CdFeOS (space group R3m), ε_[0001] = -1.5%, uniaxial | optB88-vdW | mean magnitude of the group velocity on the Fermi surface 1.740 10⁵ m/s | spin polarization P close to the Fermi level -59.00 % | maximum site-projected spin moment 3.347 μ_B
Al4Te2SeS (space group P3m1) | PBE+D3 (remark: doubtful: it includes the strain energy of another functional's geometry) | formation enthalpy -0.53 eV atom⁻¹
cubic Laves phase LaNi2, -3% equibiaxial strain in (001) | PBE (remark: without LO-TO splitting) | highest Γ-point phonon frequency 231 cm^-1
MoP (space group P-6m2), -2% biaxial strain in the (0001) plane | PBEsol | DOS within ~0.2 eV of EF 0.352 states/eV per atom | mean magnitude of the group velocity on the Fermi surface 6.759 10⁵ m/s | elastic strain energy 14.81 meV per atom | average in-plane stress (tensile positive) -8.322 GPa
In3Al2P3As2 (space group Cm), -1.5% biaxial strain in the (001) plane | PBEsol | distance from aluminum to the furthest atom in its first coordination sphere 2.446 Å | ε⊥ (normal to the (001) plane) 1.365 %
Cu-Sn compound CuSn4 (space group Ccce), +1.5% equibiaxial strain in (010) | PBE | distance from tin to the furthest atom in its first coordination sphere 3.398 Å | ε⊥ (normal to the (010) plane) -1.480 %
BaSrTi2O6 (BST 50/50) (space group R3m), +2% (0001) biaxial strain, out-of-plane dimension fixed | PBEsol | elastic strain energy 10.19 meV per atom | average in-plane stress (tensile positive) 6.625 GPa
SnSSe (space group P3m1), P3m1 site ordering, fraction of unlike pairs = 20% | r²SCAN+D3(BJ) | formation enthalpy -0.50 eV atom⁻¹
cadmium chromium germanide (Cd2CrGe2) (space group Imm2) | r2SCAN | total magnetic moment per atom 0.76 μ_B/atom
scandium indium oxide (ScInO3) (space group R3c), -1.5% equibiaxial strain in (10-10) | PBE | CBM effective mass 0.40 mₑ
NbNO (space group I41md), ε_[110] = +1%, uniaxial | PBE | strain averaged over the two transverse directions -0.423 %
zirconium chromium germanide (Zr10Cr3Ge) (space group Ama2) | PBE | V/N 20.6 Å3/atom